First-principles data

Compound; System; Method; Remark; Result
SiOCH, modeled as methylated amorphous SiO2 with 2.8 Si-CH3 and 1.4 OH per nm²; reaction O-H* + Ru(cymene)(chd) → O-Ru(cymene)(chd·H)* (Ru(cymene)(chd) = (1,3-cyclohexadiene)(p-cymene)ruthenium), at a gas pressure of 10 Pa, in a 1.45 nm² simulation cell; transition-state theory on rev-vdW-DF2//r2SCAN+rVV10; "this method missed its lab check on sticking probabilities; a lower path may exist; one patch of a glass that a learned potential made; the slab may have a lower form"; "Arrhenius parameter Ea for the rate constant from the adsorbed state at 250 °C 0.90 eV; log k (base 10, k in s⁻¹) for the surface reaction from the adsorbed state at 250 °C 3.3; log10 of the reverse rate constant in s⁻¹ at 250 °C 7.6; lg(rf / s⁻¹) per site, reverse reaction excluded, T = 250 °C -5.2"
the MnP-type NiSi(010) / 12.3 C atoms per nm² / MnP-type NiSi(010) junction; listed from the bottom up, close-packed rows parallel; r2SCAN; "an idealized interface; a lower structure may exist"; "mean net Bader charge on interlayer C -0.93 e; d_min(C-Si) 1.86 Å; d_min(C-Ni) 1.98 Å"
hexagonal GaN; silicon-for-nitrogen substitution (SiN); DD-RSH-CAM; -; "nearest-neighbor Si-N distance (charge state +5) 1.87 Å; displacement of Si from the lattice site in charge state +5 1.18 Å; nearest-neighbor Si-N distance (charge state +3) 1.79 Å; displacement of Si from the lattice site in charge state +3 1.37 Å; nearest-neighbor Si-Ga distance (charge state +1) 2.25 Å; displacement of Si from the lattice site in charge state +1 0.13 Å"
acetic acid adsorbed on fluorinated monoclinic HfO2(001), with 7.6 bridging F per nm²; intact molecule, surface coverage 0.95 nm^-2; r2SCAN+rVV10; "one of several forms of this termination; the surface is metastable, as it has a lower form"; "shortest O-Hf bond length between adsorbate and surface 2.17 Å; shortest H···acceptor distance in an O-H···O hydrogen bond from the adsorbate 1.45 Å; maximum change in O–H bond length upon adsorption 0.082 Å; maximum change in C–O bond length upon adsorption -0.069 Å; largest change in carbon-carbon bond length on adsorption -0.010 Å"
Ge(111), H-capped at every top Ge atom, with I in place of 4.8 H per nm²; 1.25 nm² surface cell; r2SCAN+rVV10; -; "mean net atomic charge (Bader) of added I with 1 Ge neighbors -0.31 e; ⟨d(I–Ge)⟩ for added I bonded to 1 Ge 2.535 Å"
Co substituting for Si at the coincidence interface of Si-terminated CoSi2(111) with two sheets of graphene; a single antisite per 1.10 nm², commensurate at 3:7 surface unit cells, relative rotation 10.9°, graphene under 0.1% and 0.1% strain; RPBE+D4; "not checked against measurements; an idealized interface, with no sites tried inside the graphene; the antisite atom relaxes over 1 Å off that site"; min E_seg vs. substitutional solute in bulk CoSi2 (E_seg < 0: segregation favored) -1.42 eV
zincblende SiGe; sulfur-for-silicon substitution (SSi), an ordered alloy, charge 0, atom: Ge with 3 Si at 2.39 Å and 1 S at 2.48 Å, 2.5 Å from the defect; HSE06 ΔSCF on r2SCAN geometries; "such values missed their lab check; one k-point can split like atoms by about 0.3 eV"; Ge 2p core-level binding energy shift from the defect-free crystal 0.10 eV
clean W(110) surface; "reaction Mo(NMe2)4 → C8H23MoN4* + H* (by C-H scission; Mo(NMe2)4 = tetrakis(dimethylamido)molybdenum) at a full inhibitor layer of (dimethylamino)trimethylsilane (bound by SiMe3(NMe2) → SiC5H14N* + ½ H2; 2.0 per nm²), 1.48 nm² supercell"; rev-vdW-DF2//r2SCAN+rVV10; "not checked against measurements; an unconfirmed saddle"; "energy of the transition state with respect to the separated reactants 1.03 eV; activation barrier relative to the adsorbed state 1.56 eV; transition-state destabilization by the inhibitor (positive if raised), inhibited minus uninhibited surface at their respective best sites 4.86 eV"